Computed values

compound, space group, case, method, remark, result, expt.
EuO4RbTi, "P4/nmm, #129", -, r2SCAN, -, theoretical band gap Eg 0.28 eV, -
Al3Hf3MnSi2, "P-62m, #189", -, r2SCAN, "With all its spins parallel, the crystal lies 39 meV per spin above this order in r2SCAN, which is far less than in the model. So its spins don't follow the model, and none of these values can be relied on", average spin moment per Mn atom including induced moments 1.06 μB, -
interface between V3Pd and InGaP2 (001), -, -, r2SCAN with HSE06 band edges, this method failed its lab check, n-type barrier height 0.89 eV; p-type barrier height 0.84 eV, -
Ba5Sb3, "P63/mcm, #193", -, r2SCAN+rVV10, -, in-plane electron effective mass m*ab 1.1 mₑ; effective mass of electrons along the crystallographic c axis 0.38 mₑ, -
indium phosphide, -, -, MS2, -, theoretical minimum direct band gap 1.00 eV, "band gap 1.42 eV (zincblende, direct)"
FeSe2, Pa-3, Br on Se's site, HSE06, further charges may be stable, (+/0) thermodynamic transition level above the valence band edge 1.36 eV; (+/0) thermodynamic transition level below the conduction band edge 0.22 eV, -
B2CoO6Sr2, "C2/m, #12", at a temperature of 300 K, r2SCAN+U, -, a-axis lattice thermal conductivity 3.5 W/m·K; lattice contribution to the b-axis thermal conductivity 3.7 W/m·K; lattice thermal conductivity along the c axis 3.3 W/m·K, -
Cl2Eu2O3Si, "I4/m, #87", -, r2SCAN+U, -, paramagnetic Curie–Weiss temperature 3.7 K, -
Cu2Pd7, "C2/m, #12", -, r2SCAN+SOC, -, MAE/V 0.56 MJ/m³; magnetocrystalline anisotropy energy 0.064 meV per magnetic atom, -
MgPaRb2S4, "P2/m, #10", -, r2SCAN+rVV10, -, local magnetic moment on Pa 0.92 μB, -
F5HgRb2, "C2/c, #15", -, r2SCAN, -, electric field gradient Vzz at Hg -12.8 ×10²¹ V/m²; (Vxx − Vyy)/Vzz at the Hg site 0.60, -
cubic rubidium iodide (110) covered by orthorhombic ZrPtGe (100), -, -, r2SCAN+rVV10, this method failed a lab check: work of separation, interfacial work of separation 0.45 J/m2, -
BeMgSe2, "I-42d, #122", Mg_{i}, r2SCAN with HSE06 band edges, further charges may be stable, ZPL (h⁺ capture at q = 0) 2.41 eV; reorganisation energy λ for hole capture by a centre of charge 0 0.74 eV; avg. phonon energy (h⁺ capture at q = 0) 42 meV; lower bound on the electron–phonon coupling strength (Huang–Rhys S) for hole capture at defect charge 0 17.6; classical hole capture barrier from the configuration coordinate diagram (initial charge 0) 0.96 eV; peak photon energy emitted if hole capture by the 0 charge state is radiative 1.68 eV, -
AtBr2Pb, "C2/m, #12", -, r2SCAN shifted to the HSE06 gap+SOC, -, α_direct at λ = 589 nm 5.7 per μm; maximum theoretical PV efficiency for a 0.5-micrometer-thick absorber (direct absorption only) 26.4 %, -
monolayer SnS on Ta(110), -, -, r2SCAN+rVV10, the sheet didn't stay whole, vertical distance between the monolayer and the surface 1.734 Å, -
Nb2PdAu, P4/mmm, 197Au Mössbauer spectrum, r2SCAN, -, Au quadrupole splitting -1.17 mm/s; electric field gradient Vzz at Au -11.0 ×10²¹ V/m²; (Vxx − Vyy)/Vzz at the Au site 0.00, -
MnTaTe4, "P2/m, #10", -, r2SCAN+SOC, -, orbital magnetic moment of manganese with spins along [0.26 0 1] 0.055 μB; orbital magnetic moment of tantalum with spins along [0.26 0 1] -0.046 μB; orbital magnetic moment of manganese with spins along the b axis 0.048 μB, -
Al4C6Zr3, "R-3m, #166", electrons as charge carriers, r2SCAN+SOC, "The undoped crystal's own electrons and holes change the coefficient by 10 μV/K or more up to 10²¹ per cm³ at 300 K, up to 10²¹ at 600 K and up to 10²¹ at 900 K, and the second set's often at heavier doping and lower temperature too. Those values, of which some even have their sign reversed, hang on the overlap, and on giving electrons and holes the same relaxation time. r2SCAN can close a real gap. HSE06 gives these bands no gap", "S (900 K, doping 1e+20 cm⁻³) 4 μV/K", -
CrB, Pnma, -, r2SCAN+SOC, -, MAE/V 0.27 MJ/m³; magnetocrystalline anisotropy energy 0.028 meV per magnetic atom, -
cesium antimony bromide, "P-3m1, #164", -, revTPSS, -, formation enthalpy -1.25 eV/atom, -
LaOSe2V, "C2/m, #12", -, r2SCAN, -, size of the O NMR quadrupolar coupling CQ 1.29 MHz; frequency of the uppermost O NQR line 0.366 MHz, -
IrRhTi4, "C2/m, #12", -, r2SCAN, -, (Vxx − Vyy)/Vzz at the Rh site 0.35; electric field gradient Vzz at Ir -9.65 ×10²¹ V/m²; (Vxx − Vyy)/Vzz at the Ir site 0.02; size of the Ir NMR quadrupolar coupling CQ 190 MHz; frequency of the uppermost Ir NQR line 95.2 MHz, -
Ba2O6SnZr, "Fm-3m, #225", electrons as charge carriers, HSE06+SOC, -, maximum S²σ/τ at 300 K for abs(S) ≥ 100 μV/K 8.2 ×10¹⁰ W/(m K² s); maximum S²σ/τ at 600 K for abs(S) ≥ 100 μV/K 28 ×10¹⁰ W/(m K² s), -
chalcopyrite copper aluminum diselenide, -, -, r2SCAN, -, largest component of the Pockels tensor 0.82 pm/V; maximum electro-optic figure of merit n³r 15.0 pm/V; maximum n³r/ε with ε along the applied field 1.71 pm/V, -
PbFeGe3O7(OH)2·H2O, P21/m, at 300 K, r2SCAN+U, -, Γ_4ph as a percentage of Γ_total for heat-carrying phonons 8; coherence contribution to lattice thermal conductivity in percent 19, -
Ca5Ir2Bi, I4/mcm, 193Ir Mössbauer spectrum, r2SCAN, -, Ir quadrupole splitting 1.03 mm/s; electric field gradient Vzz at Ir 6.18 ×10²¹ V/m²; (Vxx − Vyy)/Vzz at the Ir site 0.73, -
Li3Sn4Zn2, "P63/mmc, #194", -, HSE06+SOC, -, intrinsic a-axis conductivity normalised by the relaxation time τ at 300 K 230 ×10¹⁸ per Ω m s; intrinsic a-axis conductivity normalised by the relaxation time τ at 600 K 230 ×10¹⁸ per Ω m s; intrinsic a-axis conductivity normalised by the relaxation time τ at 900 K 240 ×10¹⁸ per Ω m s; undoped electrical conductivity over relaxation time along the c axis at 300 K 100 ×10¹⁸ per Ω m s; undoped electrical conductivity over relaxation time along the c axis at 600 K 100 ×10¹⁸ per Ω m s; undoped electrical conductivity over relaxation time along the c axis at 900 K 100 ×10¹⁸ per Ω m s, -
HfMg2Ni9, "R-3m, #166", -, r2SCAN+SOC, -, μ_orb of Hf (spins ∥ c) -0.002 μB; orbital contribution to the Hf magnetic moment with spins oriented along the a axis -0.007 μB, -
Ag2BaF8Ir, "P2/m, #10", -, r2SCAN, -, Ir spin moment magnitude (with SOC) 0.04 μB, -
Br2Cl6Ir, "C2/c, #15", -, r2SCAN+rVV10 shifted to the HSE06 gap, -, energy at which direct absorption first reaches 10 per micrometre 2.24 eV, -
Cs2HgO12Pu3, "P-1, #2", -, r2SCAN+U, -, size of the Hg NMR quadrupolar coupling CQ 524 MHz; frequency of the uppermost Hg NQR line 262 MHz, -
SrAuF6, C2/m, -, r2SCAN, -, electric field gradient Vzz at Au 21.2 ×10²¹ V/m²; (Vxx − Vyy)/Vzz at the Au site 0.43, -